{"formula": "Sn3CGe2", "sg": "I-4m2", "xc": "DFT-r2SCAN", "remark": "without LO-TO splitting", "top optical phonon [cm⁻¹]": 450}
{"formula": "barium hexafluoroplumbate", "sg": "R-3, No. 148", "xc": "DFT-PBEsol", "remark": "without LO-TO splitting", "top optical phonon [cm⁻¹]": 497}
{"formula": "Ga4NP2As", "sg": "Cm", "case": "-1.2% biaxial strain in the (001) plane", "xc": "DFT-r2SCAN", "remark": "without LO-TO splitting", "top optical phonon [cm⁻¹]": 578}
{"formula": "CGe₄Si₅", "sg": "I-4m2, No. 119", "case": "under +1.2% shear between [110] and [001]", "xc": "DFT-r2SCAN", "remark": "without LO-TO splitting", "top optical phonon [cm⁻¹]": 557}
{"formula": "HfTiGe2O8", "sg": "I-4", "case": "at 2 GPa", "xc": "DFT-r2SCAN", "remark": "without LO-TO splitting", "top optical phonon [cm⁻¹]": 815}
{"formula": "NaLi2BiBr6", "sg": "R3", "xc": "DFT-r2SCAN", "remark": "without LO-TO splitting", "top optical phonon [cm⁻¹]": 232}
{"formula": "omega-zirconium", "sg": "P6/mmm, No. 191", "xc": "DFT-r2SCAN", "remark": "without LO-TO splitting", "top optical phonon [cm⁻¹]": 157}
{"formula": "AgTi₂", "sg": "I4/mmm, No. 139", "case": "uniaxially strained by -0.5% along [001]", "xc": "DFT-HSE06", "remark": "without LO-TO splitting", "top optical phonon [cm⁻¹]": 311}